We ran rev-vdW-DF2//r2SCAN+rVV10 on a neutral O atom on C's site in H-terminated 4H-SiC(11-20) (1.07 nm² surface cell) (remark: r2SCAN+rVV10 missed its lab check; the dopant has lost some of that site's bonds) and found that its fifth-to-third-layer segregation energy, negative if favourable is -0.14 eV and its segregation energy from the fifth atomic layer to the top atomic layer, with that site's H gone to the gas as ½ H2 (negative if favourable) is -1.43 eV.